tetragonal Ta3Ag2 (I4/mmm) by TM => DOS near EF (about ±0.2 eV) 0.592 states/eV per atom
tetragonal YTaGe (P4/nmm) by r²SCAN+rVV10 (remark: doubtful: the average over energy may be far from the value at the Fermi level itself, and can even change the other way) => DOS near EF (about ±0.2 eV) 0.924 states/eV per atom
orthorhombic Eu2MgZnAl6 (C222), (100)-plane biaxial strain: +3% by HISS (remark: doubtful) => DOS near EF (about ±0.2 eV) 0.197 states/eV per atom
tetragonal Fe5Zn (P4/mmm) by PBEsol => DOS near EF (about ±0.2 eV) 0.960 states/eV per atom, spin polarization around the Fermi energy -3.70 %, maximum local spin moment 2.269 Bohr magnetons, spin-orbit-induced magnetic anisotropy energy (positive for an easy axis) 0.017 meV/atom, MAE density (easy axis if positive) 0.246 MJ/m³, μ_orb of the most magnetic element 0.051 Bohr magnetons
tetragonal BaMgCu (P4/nmm), +2% biaxial strain in (001), no Poisson relaxation by r2SCAN => DOS near EF (about ±0.2 eV) 0.781 states/eV per atom, mean in-plane normal stress in the tension-positive convention 0.797 GPa
hexagonal V2In2C (P63/mmc) by PBEsol => DOS near EF (about ±0.2 eV) 0.604 states/eV per atom
HfZr4N5 (I4/mmm), +2.25% biaxial strain in the (110) plane by LDA (VWN) => DOS near EF (about ±0.2 eV) 0.337 states/eV per atom
tetragonal Ta2WMo5 (I4/mmm) by optB88-vdW => DOS near EF (about ±0.2 eV) 0.518 states/eV per atom
TaW5 (C2/m) by PBEsol => DOS near EF (about ±0.2 eV) 0.380 states/eV per atom, G_Hill 144.1 GPa, isotropic Young's modulus in the Voigt–Reuss–Hill (VRH) scheme 373.3 GPa, polycrystalline Poisson's ratio ν (Hill average) 0.296, isotropic aggregate VP 5.100 km/s, S-wave velocity of the polycrystalline material 2.747 km/s
Sc2AsSb (P4/mmm) by HSE06 => DOS near EF (about ±0.2 eV) 0.079 states/eV per atom
monoclinic Ta2W5 (C2/m), (001)-plane biaxial strain: +1% by r2SCAN => DOS near EF (about ±0.2 eV) 0.388 states/eV per atom, strain energy per atom 4.730 meV/atom, mean in-plane normal stress in the tension-positive convention 4.702 GPa
rhombohedral MgTi3Ru4 (R-3m), in the MgTi3Fe4 lattice by AM05 => DOS near EF (about ±0.2 eV) 0.692 states/eV per atom
monoclinic WSn2S6 (C2/m) by r²SCAN+rVV10 => DOS near EF (about ±0.2 eV) 0.478 states/eV per atom
orthorhombic Cr2Fe (Fmmm) by MVS => DOS near EF (about ±0.2 eV) 0.711 states/eV per atom, Fermi velocity averaged over the Fermi surface 3.969 10⁵ m/s, spin polarization around the Fermi energy 24.64 %, maximum local spin moment 2.551 Bohr magnetons
orthorhombic CeAuOS (Cmme), shear strain of +5.4% between the [010] and [001] directions by PBEsol (remark: doubtful) => DOS near EF (about ±0.2 eV) 1.759 states/eV per atom
hexagonal Sn3Se2Te4 (P-6m2), in the Mo3Se2Te4 lattice by rVV10 => DOS near EF (about ±0.2 eV) 0.672 states/eV per atom
cubic TaO2 (Fm-3m) by MS2 => DOS near EF (about ±0.2 eV) 1.444 states/eV per atom, Fermi velocity averaged over the Fermi surface 1.808 10⁵ m/s
V4ZnC2As (P-6m2) by HSE06 => DOS near EF (about ±0.2 eV) 0.362 states/eV per atom, G_Hill 133.0 GPa, isotropic Young's modulus in the Voigt–Reuss–Hill (VRH) scheme 323.0 GPa, elastic constant C11 370.1 GPa, elastic constant C12 95.43 GPa, elastic constant C13 113.8 GPa
tetragonal RuCu4Al2 (I4mm) by HSE06 => DOS near EF (about ±0.2 eV) 0.532 states/eV per atom
orthorhombic Ba2AgAuIn (Imm2), +1.2% uniaxial deformation along [010] by vdW-DF2 (remark: doubtful: it relaxed to a cell whose proportions differ from the given one's by over 8%) => DOS near EF (about ±0.2 eV) 0.778 states/eV per atom, strain energy per atom 0.400 meV/atom, σ_uniaxial (tensile > 0) 0.315 GPa
TaAu3 (Pmmn), on the lattice of ZrAu3 by vdW-DF2 => DOS near EF (about ±0.2 eV) 0.518 states/eV per atom
rhombohedral Hf5Al2N3 (R-3m) by N12 => DOS near EF (about ±0.2 eV) 0.336 states/eV per atom
Ti2IrRh5 (I4/mmm) by LDA => DOS near EF (about ±0.2 eV) 0.936 states/eV per atom
rock salt HgSe (Fm-3m), initial space group I4/mmm by OFR2 => DOS near EF (about ±0.2 eV) 0.527 states/eV per atom, Fermi velocity averaged over the Fermi surface 6.191 10⁵ m/s, E − E_rocksalt 0.00 meV/atom